According to DFT-r2SCAN, Sr3RhTiO7 (I4mm, #107) has a volume of 13.0 Å³/atom.
At the DFT-HSE06 level, LiScPu2S4 (P2/m, #10) shows a computed band gap of 0.00 eV.
At the r2SCAN+U level, CaFeO<sub>3</sub> (Pnma, #62) shows a mean Bader charge (Ca) of 1.61 e, a mean Bader charge (Fe) of 1.97 e and a mean Bader charge (O) of -1.19 e.
According to DFT-r2SCAN, CeSnOS<sub>2</sub> (P4/nmm, #129) has a net magnetic moment of 0.12 μB/atom.
At the r2SCAN+rVV10 level, Cs<sub>2</sub>CeAcSe<sub>4</sub> (P2/m, #10) shows a formation energy of -2.06 eV/atom.
According to DFT-r2SCAN, LaRh<sub>6</sub>Sn<sub>3</sub>Si (P-6m2, #187) has a states at Fermi level with spin-orbit coupling of 0.47 per eV per atom.
According to DFT-r2SCAN, Sr<sub>2</sub>NiZn<sub>3</sub>Ga<sub>4</sub> (P-4m2, #115) has an electrons per atom (filled shells, Ga 4p) of 2.9 and a band centre from the Fermi level (filled shells, Ga 4p) of -2.50 eV.
According to DFT-r2SCAN, Ag<sub>4</sub>SbS<sub>5</sub> (I4/m, #87) has a formation energy of -0.12 eV/atom.
At the r2SCAN+U level, Ag3CoPd3O8 (C2/m) shows a magnetisation of 0.075 T and a spin polarisation at Fermi level of 9 %.
According to GW (G0W0 from HSE06), Ba<sub>3</sub>V<sub>2</sub>O<sub>7</sub> (I4/mmm, #139) has a computed band gap of 2.40 eV.
At the r2SCAN+U level, KUPuBr6 (P-31c) shows a magnetisation of 0.29 T.
According to DFT-r2SCAN, Ta<sub>3</sub>V<sub>3</sub>B<sub>4</sub> (Amm2, #38) has a formation energy of -0.79 eV/atom.